Simulation summary

We ran HSE06 on NiZnGe<sub>2</sub>O<sub>6</sub> (#146) and found that its calculated energy gap is 4.53 eV.